DFT results

scattering in proportion to the density of states in r²SCAN with spin-orbit coupling gives HoAgPF (P4/nmm) (temperature: 300, doping: 20) a Seebeck coefficient at 300 K and an electron concentration of 10²⁰ cm⁻³ with a scattering rate proportional to the density of states of 9 uV/K and a p-type Seebeck coefficient S (10²⁰ cm⁻³, 300 K, DOS-proportional scattering) of 75 uV/K.
scattering in proportion to the density of states in r²SCAN with spin-orbit coupling predicts that Bi2SCl (R-3m) (temperature: 300, doping: 20) has a Seebeck coefficient at 300 K and an electron concentration of 10²⁰ cm⁻³ with a scattering rate proportional to the density of states of -4 uV/K and a p-type Seebeck coefficient S (10²⁰ cm⁻³, 300 K, DOS-proportional scattering) of 45 uV/K.
Boltzmann transport with scattering in proportion to the density of states (r²SCAN's bands fitted to HSE06's, with spin-orbit coupling) gives Cl2SiY2 (P-3m1) (temperature: 300, bands: hse06, doping: 20) a Seebeck coefficient at 300 K and an electron concentration of 10²⁰ cm⁻³ with a scattering rate proportional to the density of states of -82 uV/K and a p-type Seebeck coefficient S (10²⁰ cm⁻³, 300 K, DOS-proportional scattering) of 173 uV/K.
scattering in proportion to the density of states in r²SCAN predicts that BaCdTe2 (I4/mcm) (temperature: 300, doping: 20) has a Seebeck coefficient at 300 K and an electron concentration of 10²⁰ cm⁻³ with a scattering rate proportional to the density of states of -94 uV/K and a p-type Seebeck coefficient S (10²⁰ cm⁻³, 300 K, DOS-proportional scattering) of 142 uV/K.